Simulation summary

| crystal | space group | system | functional | remark | enthalpy of formation [eV/atom] | expt. |
|---|---|---|---|---|---|---|
| ordered Hf0.5Zr0.5O2 | Pc, #7 | - | PBEsol | - | -3.63 | - |
| HfPbSi2O8 | I-4m2, #119 | - | PBE | - | -2.44 | - |
| KLaHf2O6 | Amm2, #38 | - | PBE | - | -3.33 | - |
| HfSiCSn | R3m | - | PBE+rVV10L | doubtful: it includes the strain energy of another functional's geometry | 0.22 | - |
| CuAu-ordered In0.5Ga0.5Sb | - | - | LDA | - | -0.09 | - |
| TiMg | P4/mmm, #123 | - | PBEsol | - | 0.23 | - |
| CaTi2SnS6 | P4/mmm | - | PET-OMAD-S (machine-learned potential) | - | -1.09 | - |
| BaCu3Ga4 | P4/mmm, #123 | - | PBE | - | -0.19 | - |
| chalcopyrite CuAlSe2 | - | - | PBE | - | -0.65 | - |
| B1 NaF | - | - | PBE | - | -2.72 | formation enthalpy -2.95 eV/atom (rock salt) |
| CaPbTi2O6 | P4/mmm, #123 | - | AM05 | - | -2.78 | - |
| ordered Sn0.5Ge0.5Te | Pm, #6 | - | rVV10 | - | -0.18 | - |
| PbZrO3 | Pnma, #62 | - | r2SCAN | doubtful: it includes the strain energy of another functional's geometry | -2.75 | - |
| Ti5Cr2N7 | C2/m, #12 | C2/m order with 33% unlike pairs | SevenNet-0 (machine-learned potential) | - | -1.38 | - |
| wurtzite ZnS | P63mc, #186 | - | PBEsol | - | -0.81 | ZnS (sphalerite, F-43m): formation enthalpy -202.92 kJ/mol, or -1.0516 eV/atom (298.15 K) |
| In2GaAlAs4 | R3m | - | SCAN | doubtful: it includes the strain energy of another functional's geometry | -0.38 | - |
| InNbC2 | P3m1, #156 | P3m1 order with 12% unlike pairs | PBEsol | - | 0.61 | - |
| ordered Ta0.5Nb0.5P | Fmm2, #42 | - | rev-vdW-DF2 | doubtful: it includes the strain energy of another functional's geometry | -1.00 | - |
| W2MnB2 | Pbam | - | PBE | - | -0.41 | - |
| Mg2Co3Ni3C2 | P-4m2 | - | PET-OMat-S (machine-learned potential) | - | -0.12 | - |
| MnFe2Ni5 | C222, #21 | - | MACE-MPA-0 (machine-learned potential) | - | -0.04 | - |
| In3Ga2AlP6 | Cm, #8 | - | PET-OMAD-S (machine-learned potential) | - | -0.30 | - |
| Mg3Cd5Se2Te6 | R3m, #160 | - | PET-OMat-S (machine-learned potential) | - | -0.66 | - |
| InGa2AlS6 | R3, #146 | - | MACE-MPA-0 (machine-learned potential) | - | -0.61 | - |